Cs3PdH5 (space group P4/mbm), neutral Pd vacancy, 36-atom cell by DFT-r2SCAN → total spin moment ms of the cell 0.000 Bohr magnetons, largest atomic spin magnetic moment 0.000 Bohr magnetons